DFT results

Compound & Case & Theory & Remark & Result \\
\hline
reaction HCOOH* → CHOH* + O* on Ru(0001) precovered with 2.9 TMM per nm² & 1.02 nm² cell, tmm: trimethylenemethane & RPBE//rev-vdW-DF2 & the barrier may be too high, as the path starts above the reactants' lowest state & energy of the transition state relative to the gas-phase reactant 2.10 eV; energy of the transition state less that on the clean surface, both relative to the gas 1.38 eV \\
CH$_3$CH$_2$I* dissociation to CH$_3$CHI* + H* on CH$_2$CHCH$_2$/Mo(110) with 2.7 CH$_2$CHCH$_2$ species/nm² & A = 1.12 nm² & rev-vdW-DF2 & this method missed its lab check on clean surfaces' barriers; the barrier may be too high, as the path starts above the reactants' lowest state; any barrier to entering the layer is left out; a reactant or product has no intact minimum; further bonds break past the saddle & energy of the transition state relative to the gas-phase reactant -0.24 eV \\
reaction Co(tmeda)Cl2* → Co(CH3N(CH2)CH2CH2N(CH3)CH3)Cl2* + H* on Si-terminated CoSi2(111) precovered with 8.1 H per nm² & 1.49 nm² cell, tmeda: tetramethylethylenediamine & RPBE//rev-vdW-DF2 & the layer has a lower arrangement that the search missed; the barrier may be far too high, as the path may not begin at the reactant's lowest pose & energy of the transition state relative to the gas-phase reactant 2.03 eV \\
CH$_3$CH(CH$_3$)OH* → CH$_3$CH(CH$_2$)OH* + H*, Rh(111), 2.5 Me-amd nm⁻² precoverage & 1.57 nm² cell, Me-amd: N,N'-dimethylacetamidinate & r2SCAN+rVV10//rev-vdW-DF2 & the same calculation in rev-vdW-DF2 missed its lab check on clean surfaces' barriers; any barrier to entering the layer is left out; the slab's lower magnetic state isn't used & energy of the transition state relative to the gas-phase reactant -0.22 eV \\
the reaction RuCl2(CO)3* → RuCl2(CO)2* + CO* on Al-terminated RuAl(100) precovered with 13.0 H per nm² & 1.07 nm² cell & RPBE//rev-vdW-DF2 & the barrier may be too high, as the path starts above the reactants' lowest state; the layer rearranges into a higher form than its reference, and a lower one may exist; any barrier to entering the layer is left out & energy of the transition state relative to the gas-phase reactant -2.27 eV \\
reaction CH4* → CH3* + H* on Si-terminated MnP-type RhSi(011) (axes b < a < c) precovered with 8.8 CH3 per nm² & A = 1.58 nm² & r2SCAN+rVV10//rev-vdW-DF2 & the same calculation in rev-vdW-DF2 missed its lab check on clean surfaces' barriers; the layer has a lower arrangement that the search missed; the barrier may be too high, as the path starts above the reactants' lowest state; counts from the reactant's rearranged layer; the top may be too high, as its layer is in a higher form than the reactant's; the search may have missed a lower arrangement of the layer; the barrier may be too low, as DFT didn't follow the whole path & energy of the transition state relative to the gas-phase reactant 1.86 eV; energy of the transition state less that on the clean surface, both relative to the gas 0.91 eV \\
the reaction Ir(acac)(CO)2* → Ir(CO)2* + acac* on Ir(211) precovered with 7.7 O per nm² & 1.82 nm² cell, acac: acetylacetonate & RPBE//rev-vdW-DF2 & - & energy of the transition state relative to the gas-phase reactant 2.54 eV; energy of the transition state less that on the clean surface, both relative to the gas 4.59 eV \\
reaction Al(CH3)2Cl* → Al(CH3)Cl* + CH3* on Al-terminated γ-TiAl(110) precovered with 6.6 I per nm² & A = 1.37 nm² & r2SCAN+rVV10//rev-vdW-DF2 & the same calculation in rev-vdW-DF2 missed its lab check on clean surfaces' barriers; the saddle has no imaginary mode on a rigid slab; the surface itself rearranges; the layer rearranges into a higher form than its reference, and a lower one may exist; may include a further rebuilding of the surface; the slab's lower magnetic state isn't used & energy of the transition state relative to the gas-phase reactant 0.83 eV \\
the reaction AlCl3* → AlCl2* + Cl* on Al/Sc-terminated Al3Sc(111) precovered with 3.0 (Cp) per nm² & 2.03 nm² cell & RPBE//rev-vdW-DF2 & the saddle has no imaginary mode on a rigid slab; the surface itself rearranges; may include a further rebuilding of the surface & energy of the transition state relative to the gas-phase reactant 0.44 eV \\
reaction Ti(CH3)2Cp2* → Ti(CH2)(CH3)Cp2* + H* on Si-terminated C54-TiSi2(111) precovered with 8.8 Cl per nm² & A = 1.82 nm² & rev-vdW-DF2 & this method missed its lab check on clean surfaces' barriers; the barrier may be far too high, as the path may not begin at the reactant's lowest pose; the surface itself rearranges; counts from the reactant's rearranged layer; the top may be too high, as its layer is in a higher form than the reactant's; may include a further rebuilding of the surface; only an estimate, as no saddle converged & energy of the transition state relative to the gas-phase reactant 2.24 eV \\
reaction Ni(EtCp)2* → Ni(EtCp)* + (EtCp)* on Ni/Si-terminated NiSi(111) precovered with 2.6 H per nm² & A = 1.54 nm² & r2SCAN+rVV10//rev-vdW-DF2 & the same calculation in rev-vdW-DF2 missed its lab check on clean surfaces' barriers; any barrier to entering the layer is left out; DFT didn't follow the whole path & energy of the transition state relative to the gas-phase reactant -0.40 eV \\
SiH$_2$Cl$_2$* dissociation into SiHCl$_2$* and H* on Si-terminated Mo$_3$Si(110) with 17.0 preadsorbed O atoms per nm² & A = 1.35 nm² & rev-vdW-DF2 & this method missed its lab check on clean surfaces' barriers; the layer has a lower arrangement that the search missed; the barrier may be too high, as the path starts above the reactants' lowest state; the surface itself rearranges; counts from the reactant's rearranged layer; the top may be too high, as its layer is in a higher form than the reactant's; the search may have missed a lower arrangement of the layer; may include a further rebuilding of the surface & energy of the transition state relative to the gas-phase reactant 5.81 eV \\